Calculated properties

| formula | space group | case | functional | remark | result | observed |
|---|---|---|---|---|---|---|
| SiGe5N8 | Pm, #6 | Al(Ge) defect (site 5 of 5), 1 in every 10 substituted | r²SCAN | - | computed largest eigenvalue gap in the neighborhood of the Fermi level 2.844 eV; computed E_gap (HOMO-LUMO) 0.000 eV | - |
| HfTi3O8 | P2/m, #10 | F(O) defect (site 2 of 4), 12.5% F doping | HSE06 | - | computed largest eigenvalue gap in the neighborhood of the Fermi level 2.467 eV; computed E_gap (HOMO-LUMO) 0.000 eV; total spin magnetic moment of the cell 1 μ_B; largest atomic spin magnetic moment 0.647 μ_B | - |
| 6H-SiC | P63mc | - | HSE06 | - | computed largest eigenvalue gap in the neighborhood of the Fermi level 2.932 eV; computed E_gap (HOMO-LUMO) 2.932 eV | band gap 3.0 eV (6H, 300 K) |
| Rb4MoS4 | P-43m, #215 | neutral Va(Rb) defect, calculated in a cell of 36 atoms | PBE | doubtful: the moment doesn't fit the electron count, so bands are partly filled on this k-mesh | computed largest eigenvalue gap in the neighborhood of the Fermi level 1.845 eV; computed E_gap (HOMO-LUMO) 0.000 eV | - |